Simulation summary

Compound  Symmetry  Method  Bulk modulus [GPa]
cubic V₂W  Fd3̄m  PET-OMat-S (machine-learned potential)  225
trigonal Cl₃Fr₂K  P3̄m1  PET-MAD-S 1.6 (machine-learned potential)  14